First-principles data

crystal	space group	functional	result
orthorhombic Co6Fe5Si (001) surface	Immm	r2SCAN	surface energy γ 2.43 J/m^2
orthorhombic MnNiCuO4	Imma	HSE06	phonon mean-free-path at a normalised accumulated thermal conductivity of 0.5 at room temperature (Peierls–Boltzmann equation, HSE06) 26.6 nm; relative contribution of four-phonon processes to the scattering of heat-carrying modes at room temperature, from the Boltzmann transport equation with HSE06 10.6 %; increase in lattice thermal conductivity on isotopic purification at room temperature (HSE06) 0.46 %